{"formula": "NiAl", "sg": "Pm-3m", "case": "In on Ni's site", "xc": "optB86b-vdW on r²SCAN geometries", "remark": "not checked against measurements", "solution energy (against bulk In and bulk Ni) [eV]": 3.19}
{"formula": "TiAl3 (titanium trialuminide)", "sg": "I4/mmm, no. 139", "case": "Ru_Al, most favorable crystallographically distinct site, rich conditions limited only by the pure elements or spontaneous vacancies, no other intermetallics or compounds included", "xc": "r²SCAN", "remark": "not checked against measurements", "solution energy (Ti-rich, Ru from bulk Ru) [eV]": -0.24, "solution energy (Al-rich, Ru from bulk Ru) [eV]": 0.34}
{"formula": "Al3Sc (scandium trialuminide)", "sg": "Pm-3m, no. 221", "case": "Ir_Al, Δμ_i ≤ 0 and vacancy E_f ≥ 0 as the only bounds on the rich limits, no limits from other compounds", "xc": "RPBE on r²SCAN geometries", "remark": "not checked against measurements", "solution energy (Al-rich, Ir from bulk Ir) [eV]": -1.26, "solution energy (Sc-rich, Ir from bulk Ir) [eV]": -1.84}
{"formula": "an extra Zn atom in densified amorphous SiO2", "case": "charge +2, Fermi level at mid-gap, mean over cells' lowest sites", "xc": "PBEsol on r²SCAN geometries", "remark": "not checked against measurements; the glass is a bond-switching model", "solution energy (against bulk Zn) [eV]": 2.46, "solution energy (against a free Zn atom) [eV]": 0.88}
{"formula": "phosphosilicate glass with one P to eight Si (modelled as Si32P4O74)", "case": "one H2O molecule, at one cell's lowest site, centred 2.42 Å from the nearest atom of the undisturbed glass, closest contact H to O 1.67 Å", "xc": "PBE0-D3(BJ) on r²SCAN+rVV10 geometries", "remark": "not checked against measurements; the glass is a bond-switching model", "solution energy (from the free gas, negative if bound) [eV]": -0.51}
{"formula": "HfN (hafnium mononitride)", "sg": "Fm-3m, no. 225", "case": "F_i, F incorporated from HF with loss of H2, at its preferred site coordinated to 4 Hf and 4 N", "xc": "PBEsol on rescaled r²SCAN geometries", "remark": "not checked against measurements", "solution energy (without zero-point energy) [eV]": 3.36, "solution energy (with zero-point energy from r2SCAN) [eV]": 3.35}
{"formula": "one Li atom dissolved in the fluorosilicate dielectric (SiOF) with 7% F", "case": "q = +1 e, Fermi level in mid-gap, arithmetic mean over the global-minimum sites of the cells", "xc": "PBEsol on r²SCAN geometries", "remark": "not checked against measurements; the glass is a bond-switching model", "solution energy (against bulk Li) [eV]": -1.81, "solution energy (against a free Li atom) [eV]": -3.49}
{"formula": "interstitial Ca atom in a-SiOₓ (x = 1.5)", "case": "q = +2 e, Fermi level in mid-gap, arithmetic mean over the global-minimum sites of the cells", "xc": "DD-PBE0 on r²SCAN geometries", "remark": "not checked against measurements; the glass is a bond-switching model; the glass settled further in some cells", "solution energy (against a free Ca atom) [eV]": -2.11}
{"formula": "hydrogenated amorphous silicon carbonitride (SiCN:H) with 21% H (modelled as Si46N32C26H28)", "case": "one triplet O2 molecule, at one cell's lowest site, centred 2.49 Å from the nearest atom of the undisturbed glass, closest contact O to H 2.44 Å", "xc": "rev-vdW-DF2 on r²SCAN+rVV10 geometries", "remark": "not checked against measurements; the glass is a bond-switching model; the search can miss sites where the gas takes an electron or reacts; for the intact gas, which may also react with the glass", "solution energy (from the free gas, negative if bound) [eV]": -0.27}
{"formula": "an extra Ru atom in silicon-rich hydrogenated amorphous silicon nitride (SiN:H) with 13% H", "case": "charge 0, mean over cells' lowest sites", "xc": "HSE06 on r²SCAN geometries", "remark": "not checked against measurements; the glass is a bond-switching model", "solution energy (against a free Ru atom) [eV]": -5.13}
{"formula": "TaC (tantalum monocarbide)", "sg": "Fm-3m, no. 225", "case": "Ti_Ta", "xc": "RPBE on r²SCAN geometries", "remark": "not checked against measurements", "solution energy (against bulk Ti and bulk Ta) [eV]": -0.93}
{"formula": "CoAl (cobalt monoaluminide)", "sg": "Pm-3m, no. 221", "case": "V_Co–C complex, C coordinated by 1 Co and 4 Al, vacancy formation energy included, C from CH4 releasing H2, removed Co referenced to elemental Co", "xc": "r²SCAN", "remark": "not checked against measurements; run without spin, though r2SCAN would give the crystal moments", "solution energy (without zero-point energy) [eV]": 5.75, "solution energy (with zero-point energy) [eV]": 5.17}
{"formula": "W (wolfram)", "sg": "Im-3m, no. 229", "case": "Ni_W", "xc": "r²SCAN", "remark": "not checked against measurements", "solution energy (against bulk Ni) [eV]": 1.26}
{"formula": "TiN (titanium mononitride)", "sg": "Fm-3m, no. 225", "case": "Si_Ti", "xc": "RPBE on r²SCAN geometries", "remark": "not checked against measurements", "solution energy (against bulk Si and bulk Ti) [eV]": 3.55}
{"formula": "TaSi2", "sg": "P6222", "case": "Co on Ta's site", "xc": "PBEsol on r²SCAN geometries", "remark": "not checked against measurements", "solution energy (against bulk Co and bulk Ta) [eV]": 1.88}
{"formula": "porous organosilicate glass (SiCOH) with two methyl groups to three Si (modelled as Si27C18O45H54)", "case": "one Ar atom, at one cell's lowest site, centred 2.95 Å from the nearest atom of the undisturbed glass, closest contact Ar to H 2.99 Å", "xc": "r²SCAN on r²SCAN+rVV10 geometries", "remark": "not checked against measurements; the glass is a bond-switching model", "solution energy (from the free gas, negative if bound) [eV]": -0.06}